DFT results

| compound | symmetry | method | remark | result |
|---|---|---|---|---|
| BeY in contact with a-SiO2 | - | r2SCAN with HSE06 band edges | a learned potential made the glass; doubtful | Schottky barrier to the valence band 5.97 eV |
| cubic ZrO2(111)/cubic SrO(100) stack | - | r2SCAN+rVV10 | - | ideal work of separation (W_sep) 0.441 J m-2; shortest interatomic distance across the interface 2.81 Å; interface dipole potential step ΔV 0.403 eV |
| orthorhombic HfGeTe4(010) on cubic Si(100), fit 3 | - | r2SCAN+rVV10 with HSE06 band edges | - | VBM of HfGeTe4 relative to Si 0.0408 eV; CBM of HfGeTe4 relative to Si -0.423 eV |
| rhombohedral SrSn2As2(0001)/enargite-type Cu3PSe4(010) stack | - | r2SCAN+rVV10 | - | shortest interatomic distance across the interface 2.69 Å; interface dipole potential step ΔV -0.507 eV |
| orthorhombic SrGa2Te4(010)/TiO2(110) (P4_2/mnm) stack | - | r2SCAN+rVV10 | - | ideal work of separation (W_sep) 0.459 J m-2; shortest interatomic distance across the interface 2.49 Å; interface dipole potential step ΔV -1.15 eV |
| hexagonal TaB2(0001)/hexagonal MoTe2(0001) stack | - | r2SCAN+rVV10 | this method failed a lab check: work of separation | ideal work of separation (W_sep) 1.55 J m-2 |
| Ga2AsP(001)/Ta interface | - | r2SCAN with HSE06 band edges | this method failed a lab check: a barrier's change between two contacts on one III–V crystal; this method failed a lab check: a barrier's change between two nitrides or other such compounds on Si or Ge | Schottky barrier to the conduction band 1.12 eV; Schottky barrier to the valence band 0.690 eV |
| I4/mmm Ca4P2O(001) on Fd-3m Si(111) | - | r2SCAN+rVV10 with HSE06 band edges | - | VBM of Ca4P2O relative to Si -1.29 eV; CBM of Ca4P2O relative to Si -0.373 eV |
| cubic Ca6Sn2O | Fm-3m | HSE06 | - | minimum vertical separation between the two lowest conduction bands near the CBM (HSE06, up to 5 eV) 0.00 eV |
| tetragonal PdSe(001)/tetragonal InGaP2(100) [zincblende (110)] stack | - | r2SCAN+rVV10 | - | ideal work of separation (W_sep) 1.09 J m-2; shortest interatomic distance across the interface 2.30 Å; interface dipole potential step ΔV 0.318 eV |
| WC-type ZrTe(10-10)/cubic TiN(100) stack | - | r2SCAN+rVV10 | - | ideal work of separation (W_sep) 0.706 J m-2; shortest interatomic distance across the interface 3.13 Å; contact potential difference V_CPD 1.74 eV |
| CuAu-I-type MnPt(001)/3C-Ag(100) stack | - | r2SCAN+rVV10 | - | ideal work of separation (W_sep) 3.30 J m-2; shortest interatomic distance across the interface 2.86 Å; contact potential difference V_CPD 0.853 eV |
| orthorhombic Ti3B4(001) deposited on antifluorite Na2Te(110), fit 2 | - | r2SCAN+rVV10 with HSE06 band edges | this method failed a lab check: a barrier's change between two metals on one substrate | Schottky barrier to the conduction band 0.0999 eV; Schottky barrier to the valence band 2.62 eV |
| LaAl0.25Sc0.75O3/SrHf0.5Ge0.5O3 on KTaO3(001) | - | a dielectric-dependent hybrid+SOC | - | VBM of LaAl0.25Sc0.75O3 relative to SrHf0.5Ge0.5O3 0.422 eV; calculated band gap of LaAl0.25Sc0.75O3 6.28 eV; calculated band gap of SrHf0.5Ge0.5O3 6.96 eV |
| cubic PbSe(110)/cubic LaAlO3(110) stack | - | r2SCAN+rVV10 | - | ideal work of separation (W_sep) 0.585 J m-2; shortest interatomic distance across the interface 2.43 Å; interface dipole potential step ΔV -0.180 eV |
| cubic ScAs(100) deposited on tetragonal Zn3P2(001) | - | r2SCAN+rVV10 with HSE06 band edges | this method failed a lab check: a barrier's change between two metals on one substrate | Schottky barrier to the conduction band 1.12 eV; Schottky barrier to the valence band 0.0540 eV |